Calculated properties

We ran DFT-PBEsol on a (010)-oriented surface of Pd<sub>4</sub>Au<sub>3</sub> (Immm) (9.9 Å film) and found that its surface energy is 1.71 J/m². When a (100)-oriented surface of Ti<sub>2</sub>NbZn (I4/mmm) (7.9 Å film) is calculated with TM (remark: doubtful: it includes the strain energy of another functional's geometry), the surface energy is 2.27 J/m². We ran PET-MAD-S 1.6 (machine-learned potential) on a (001)-oriented surface of ScAu<sub>3</sub> (Pmmn) (5.0 Å film) and found that its surface energy is 0.98 J/m². We ran DFT-HSE06 on a (100)-oriented surface of TiPtNiZn (I-4m2) (5.7 Å film) (remark: doubtful: it includes the strain energy of another functional's geometry) and found that its surface energy is 2.17 J/m². When the (001) surface of Ta2V2C3 (C2/m) (5.0 Å film) is calculated with PET-OMAD-S (machine-learned potential), the surface energy is 2.36 J/m². We ran vdW-DF-cx on a (010)-oriented surface of PtSn4-type IrSn<sub>4</sub> (5.7 Å film) (remark: doubtful: it includes the strain energy of another functional's geometry) and found that its surface energy is 0.79 J/m². We ran DFT (LDA) on the (11-20) surface of Li2TlAsI6 (R-3) (10.8 Å film) (remark: doubtful: it includes the strain energy of another functional's geometry) and found that its surface energy is 0.21 J/m². We ran MACE-MPA-0 (machine-learned potential) on the (10-10) surface of TaWN (P31m) (9.0 Å film) and found that its surface energy is 2.24 J/m². We ran DFT (LDA) on a (11-20)-oriented surface of hexagonal HfB<sub>2</sub> (10.9 Å film) (remark: doubtful: it includes the strain energy of another functional's geometry) and found that its surface energy is 4.23 J/m². We ran PET-MAD-S 1.6 (machine-learned potential) on the (110) surface of TiRu3P2 (Pmc21) (9.8 Å film) and found that its surface energy is 2.38 J/m². When a (110)-oriented surface of ScAu<sub>2</sub>Zn (Fm-3m) (6.9 Å film) is calculated with optPBE-vdW (remark: doubtful: it includes the strain energy of another functional's geometry), the surface energy is 1.09 J/m². When a (110)-oriented surface of TiPd<sub>4</sub> (I4/m) (8.7 Å film) is calculated with r2SCAN-L (remark: doubtful: it includes the strain energy of another functional's geometry), the surface energy is 1.60 J/m².